Computed values

Crystal; Space group; Case; Method; Vacuum work function [eV]
Co1 Ni1 Si4 (1 0 0); Pmmn; film thickness 5.7 Å; LDA; 5.09
Ge2TeSSe2; -; sheet; r2SCAN; 5.44